{"compound": "La3Sn7", "space_group": "Cmmm, no. 65", "system": "r2SCAN structure, axes a < c < b", "method": "HSE06 + Boltzmann transport with a constant mean free path", "remark": "the same calculation in r2SCAN missed its lab check", "n_H(295 K) from the magnitude of the mean Hall coefficient [×10²² cm⁻³]": 2.46, "295 K Hall mobility per nm of MFP [cm² V⁻¹ s⁻¹]": 1.04}
{"compound": "CaNiGa2", "space_group": "Cmcm, no. 63", "system": "r2SCAN structure, axes a < c < b", "method": "r2SCAN + Boltzmann transport with a constant mean free path", "remark": "this method missed its lab check; the bands' parts of the mean Hall coefficient nearly cancel, so unequal scattering could change even its sign", "n_H(295 K) from the magnitude of the mean Hall coefficient [×10²² cm⁻³]": 12.9, "295 K Hall mobility per nm of MFP [cm² V⁻¹ s⁻¹]": 0.378}
{"compound": "NbRh", "space_group": "Pmma, no. 51", "system": "r2SCAN structure, axes b < c < a", "method": "r2SCAN + SOC + Boltzmann transport with a constant mean free path", "remark": "the same calculation in r2SCAN missed its lab check", "n_H(295 K) from the magnitude of the mean Hall coefficient [×10²² cm⁻³]": 5.86, "295 K Hall mobility per nm of MFP [cm² V⁻¹ s⁻¹]": 1.29}
{"compound": "Be4B", "space_group": "P4/nmm", "system": "r2SCAN structure", "method": "HSE06 + Boltzmann transport with a constant mean free path", "remark": "the same calculation in r2SCAN missed its lab check; so anisotropic that a polycrystal's value can lie far from the mean", "n_H(295 K) from the magnitude of the mean Hall coefficient [×10²² cm⁻³]": 9.20, "295 K Hall mobility per nm of MFP [cm² V⁻¹ s⁻¹]": 0.477}
{"compound": "Pd3Pb", "space_group": "Pm-3m, no. 221", "system": "r2SCAN structure", "method": "HSE06 + Boltzmann transport with a constant mean free path", "remark": "the same calculation in r2SCAN missed its lab check", "n_H(295 K) from the magnitude of the mean Hall coefficient [×10²² cm⁻³]": 0.134, "295 K Hall mobility per nm of MFP [cm² V⁻¹ s⁻¹]": 8.77}
{"compound": "C15 YIr2", "space_group": "Fd-3m", "system": "r2SCAN structure", "method": "r2SCAN + SOC + Boltzmann transport with a constant mean free path", "remark": "the same calculation in r2SCAN missed its lab check; the mean Hall coefficient's sign depends on the scattering that is assumed", "n_H(295 K) from the magnitude of the mean Hall coefficient [×10²² cm⁻³]": 32.5, "295 K Hall mobility per nm of MFP [cm² V⁻¹ s⁻¹]": 0.0653}
{"compound": "Ni3Sb", "space_group": "Pmmn, no. 59", "system": "r2SCAN structure, axes a < c < b", "method": "PBEsol + Boltzmann transport with a constant mean free path", "remark": "the same calculation in r2SCAN missed its lab check", "n_H(295 K) from the magnitude of the mean Hall coefficient [×10²² cm⁻³]": 58.9, "295 K Hall mobility per nm of MFP [cm² V⁻¹ s⁻¹]": 0.122}
{"compound": "La3Sn4", "space_group": "Cmcm", "system": "r2SCAN structure, axes a < b < c", "method": "LAK + Boltzmann transport with a constant mean free path", "remark": "the same calculation in r2SCAN missed its lab check", "n_H(295 K) from the magnitude of the mean Hall coefficient [×10²² cm⁻³]": 0.627, "295 K Hall mobility per nm of MFP [cm² V⁻¹ s⁻¹]": 2.65}
{"compound": "ZrRuSi", "space_group": "P-62m, no. 189", "system": "r2SCAN structure", "method": "r2SCAN + SOC + Boltzmann transport with a constant mean free path", "remark": "the same calculation in r2SCAN missed its lab check; so anisotropic that a polycrystal's value can lie far from the mean", "n_H(295 K) from the magnitude of the mean Hall coefficient [×10²² cm⁻³]": 1.96, "295 K Hall mobility per nm of MFP [cm² V⁻¹ s⁻¹]": 2.09}
{"compound": "WPt2", "space_group": "Immm, no. 71", "system": "r2SCAN structure, axes a < b < c", "method": "r2SCAN + Boltzmann transport with a constant mean free path", "remark": "this method missed its lab check; so anisotropic that a polycrystal's value can lie far from the mean", "n_H(295 K) from the magnitude of the mean Hall coefficient [×10²² cm⁻³]": 4.60, "295 K Hall mobility per nm of MFP [cm² V⁻¹ s⁻¹]": 1.53}
{"compound": "NbPt3", "space_group": "Pmmn", "system": "r2SCAN structure, axes a < c < b", "method": "HSE06 + Boltzmann transport with a constant mean free path", "remark": "the same calculation in r2SCAN missed its lab check; so anisotropic that a polycrystal's value can lie far from the mean", "n_H(295 K) from the magnitude of the mean Hall coefficient [×10²² cm⁻³]": 1.68, "295 K Hall mobility per nm of MFP [cm² V⁻¹ s⁻¹]": 2.32}
{"compound": "Li4RhH5", "space_group": "I4/mmm, no. 139", "system": "r2SCAN structure", "method": "HSE06 + Boltzmann transport with a constant mean free path", "remark": "the same calculation in r2SCAN missed its lab check", "n_H(295 K) from the magnitude of the mean Hall coefficient [×10²² cm⁻³]": 2.90, "295 K Hall mobility per nm of MFP [cm² V⁻¹ s⁻¹]": 1.10}
{"compound": "MgCu2-type Al2La", "system": "r2SCAN structure", "method": "r2SCAN + Boltzmann transport with a constant mean free path", "remark": "this method missed its lab check", "n_H(295 K) from the magnitude of the mean Hall coefficient [×10²² cm⁻³]": 1.59, "295 K Hall mobility per nm of MFP [cm² V⁻¹ s⁻¹]": 2.38}
{"compound": "CaPdIn", "space_group": "Pnma, no. 62", "system": "r2SCAN structure, axes b < a < c", "method": "r2SCAN + SOC + Boltzmann transport with a constant mean free path", "remark": "the same calculation in r2SCAN missed its lab check; so anisotropic that a polycrystal's value can lie far from the mean", "n_H(295 K) from the magnitude of the mean Hall coefficient [×10²² cm⁻³]": 3.04, "295 K Hall mobility per nm of MFP [cm² V⁻¹ s⁻¹]": 1.21}
{"compound": "SrAuCd", "space_group": "Pnma, no. 62", "system": "r2SCAN structure, axes b < a < c", "method": "PBEsol + Boltzmann transport with a constant mean free path", "remark": "the same calculation in r2SCAN missed its lab check", "n_H(295 K) from the magnitude of the mean Hall coefficient [×10²² cm⁻³]": 3.89, "295 K Hall mobility per nm of MFP [cm² V⁻¹ s⁻¹]": 0.880}
{"compound": "BaNi2P4", "space_group": "I4/mmm, no. 139", "system": "r2SCAN structure", "method": "r2SCAN + Boltzmann transport with a constant mean free path", "remark": "this method missed its lab check", "n_H(295 K) from the magnitude of the mean Hall coefficient [×10²² cm⁻³]": 1.34, "295 K Hall mobility per nm of MFP [cm² V⁻¹ s⁻¹]": 2.46}